First-principles data

r²SCAN on r²SCAN+rVV10 geometries run on clean monoclinic HfO₂(1̄11) surface, intact adsorbed Ta(NMe2)5, θ = 0.76 nm⁻² (remark: partly dissociated, with a bond stretched by over 18%) finished: adsorbate-induced vacuum level shift relative to the adsorbate-free surface = -1.01 eV
r²SCAN on r²SCAN+rVV10 geometries run on clean monoclinic ZrO₂(1̄11) surface, reacted HI (split into I (on Zr) and H (on O)), θ = 0.75 nm⁻² (remark: other products may be lower) finished: adsorbate-induced vacuum level shift relative to the adsorbate-free surface = 0.30 eV
r²SCAN on r²SCAN+rVV10 geometries run on α-cristobalite SiO₂(101) surface with 4.9 single silanol groups per nm², adsorbed product of the step O-Ti(C5Me5)(OMe)2* + O3 → O-Ti(OMe)2(C5Me5O3)* (earlier: Ti(C5Me5)(OMe)3 binds at O-H and loses OMe as MeOH), θ = 0.61 nm⁻² (remark: the product may have lower forms) finished: adsorbate-induced vacuum level shift relative to the adsorbate-free surface = -0.51 eV